First-principles data

crystal, system, method, remark, "EB(Zn 2p3/2) (adsorbate-free surface E_vac = 0, calibrated to one experimental line) [eV]"
a-InGaZnO4 (6.9 OH/nm²), "surface Zn atom (bonded to 4 O; 1.9 Å below the adsorbate-free surface's top heavy atom) beside reacted TaCl5 (split into Cl4Ta (on In and O) and Cl (on Ga)), adsorption density 0.86 nm⁻²", r²SCAN ΔSCF on r²SCAN+rVV10 geometries, "its lab check passed, but had no case like this; one small patch, and a learned potential made the glass; the surface is metastable, as it has a lower form; its calibration, in a metal, may not carry over; other products may be lower", 1026.20
bare wurtzite ZnO(10-10), "surface Zn atom (bonded to 3 O, and to Cl of the adsorbate; level with the adsorbate-free surface's top heavy atom; one of 3 alike) beside the adsorbed product of the step MoO2Cl* → MoO2* + Cl* (earlier: MoO2Cl2 dissociates at its bond to Cl), coverage 0.75 per nm²", r²SCAN ΔSCF on r²SCAN+rVV10 geometries, "its lab check passed, but had no case like this; its calibration, in a metal, may not carry over; the product may have lower forms", 1026.72